Formula & Symmetry & Case & Theory & Result \\
\hline
CoFe & P2₁/m & (0 1 0) surface plane, 11.8 Å film & GGA-PBEsol & γ_surf 2.69 J/m2 \\
zinc-blende SiGe & - & (1 1 0) surface plane, 7.9 Å film, hydrogen-capped & HSE06@PBE & electron affinity (EA) 3.06 eV \\